Computed values

compound  system  method  remark  ΔE_ads, reactive, from the gas phase (exothermic < 0) [eV]
Hf(OMe)4 adsorbed on amorphous SiO2 with 2.1 OSiMe3 and 2.1 OH per nm²  coverage 0.69 per nm², reacted: HfC4H13O4 (with H from the surface, on O)  rev-vdW-DF2//r2SCAN+rVV10  not checked against measurements; one small patch, and a learned potential made the glass; counts from the monomer, though the vapour can be largely dimers; the surface is metastable, as it has a lower form; other products may be lower  -1.23
SiMe2Cl2 adsorbed on bare Ge(100), with buckled dimers (p(2×2))  coverage 0.78 per nm², reacted: split into SiC2H6Cl (on Ge) and Cl (on Ge), 1 Si-Cl bond opened  ωB97M-V//r2SCAN+rVV10  the same calculation in r2SCAN+rVV10 missed its lab check; other products may be lower  -1.76
Si2Cl6 adsorbed on the hydroxylated bixbyite Y2O3 (111) surface (3.1 bridging OH nm⁻²)  coverage 0.52 per nm², reacted: split into Si2Cl5 (on O and Y) and Cl (on Y), 1 Si-Cl bond opened  r2SCAN+rVV10  not checked against measurements; other products may be lower  -5.23
benzaldehyde adsorbed on Si(100)-(2×1), with one H on each dimer atom  coverage 0.85 per nm², reacted: C7H7O (with H from the surface, on Si)  ωB97M-V//r2SCAN+rVV10  not checked against measurements; other products may be lower  -1.87
Hf(NMe2)4 adsorbed on hydroxylated rutile SnO2(110), with 4.7 terminal OH and 4.7 bridging OH per nm²  coverage 0.78 per nm², reacted: HfC8H25N4 (with H from the surface, on O)  r2SCAN+rVV10  not checked against measurements; depends on the slab's thickness; other products may be lower  -2.43
acetylacetone (enol) adsorbed on hydroxylated β-Ga2O3(010), with 5.8 terminal OH and 5.8 bridging OH per nm²  coverage 0.73 per nm², reacted: split into C5H7O2 (on Ga) and H (on O), 1 O-H bond opened  rev-vdW-DF2//r2SCAN+rVV10  not checked against measurements; other products may be lower  -0.97
GaMe3 adsorbed on bare Ni(111)  coverage 1.20 per nm², reacted: split into GaCH3 (on Ni) and 2 × CH3 (on Ni), 2 Ga-C bonds opened  vdW-DF2  the same calculation in r2SCAN+rVV10 missed its lab check  -0.99
NF3 adsorbed on bare TiN(111), ending in Ti  coverage 1.08 per nm², reacted: split into N (on Ti) and 3 × F (on Ti), 3 F-N bonds opened  rev-vdW-DF2  the same calculation in r2SCAN+rVV10 missed its lab check; other products may be lower  -17.06
RuCpEt(CO)2 adsorbed on Ru(0001), with a quarter layer of O in hcp hollows (2×2)  coverage 0.99 per nm², reacted: split into RuC7H5O2 (on Ru) and C2H5 (on Ru), 1 Ru-C bond opened  rev-vdW-DF2  not checked against measurements; other products may be lower  -3.02
hydroxylated monoclinic HfO2(-111) (2.3 terminal OH and 2.3 bridging OH per nm²) with adsorbed CF  coverage 0.76 per nm², reacted: split into CO (with O from the surface, on Hf) and F (on Hf), 1 C-F bond opened  ωB97M-V//r2SCAN+rVV10  not checked against measurements; other products may be lower  -3.67
SiH2I2 precursor or reactant on an unpassivated monoclinic ZrO2(-111) surface  coverage 0.75 per nm², reacted: split into SiH2I (on O and Zr) and I (on Zr), 1 I-Si bond opened  r2SCAN+rVV10  not checked against measurements; other products may be lower  -2.89
EtSH adsorbed on bare amorphous InGaZnO4  coverage 0.86 per nm², reacted: split into C2H5S (on Zn) and H (on O), 1 S-H bond opened  RPBE-D3//r2SCAN+rVV10  not checked against measurements; one small patch, and a learned potential made the glass; other products may be lower  -2.00
AsH3 on bare C54-phase TiSi2(001)  coverage 0.64 per nm², reacted: split into AsH2 (on Si and Ti) and H (on Si and Ti), 1 As-H bond opened  rev-vdW-DF2  not checked against measurements; the thin slab distorts; the surface is metastable, as it has a lower form; other products may be lower  -1.29
HCl/GaN(0001) with NH2 and NH3 on the top-layer Ga atoms in a 3:1 ratio  coverage 0.95 per nm², reacted: split into Cl (unbound) and H (on N), 1 Cl-H bond opened  RPBE-D3//r2SCAN+rVV10  not checked against measurements; the slab has an unscreened polarization field; other products may be lower  -1.09
ClF3 on clean anatase TiO2(101)  coverage 0.86 per nm², reacted: split into F2Cl (on O) and F (on Ti), 1 Cl-F bond opened  rev-vdW-DF2//r2SCAN+rVV10  not checked against measurements; other products may be lower  -1.16
MeSH adsorbed on bare RuAl(110)  coverage 1.00 per nm², reacted: split into CH3S (on Ru) and H (on Ru), 1 S-H bond opened  vdW-DF2  the same calculation in r2SCAN+rVV10 missed its lab check; other products may be lower  -1.83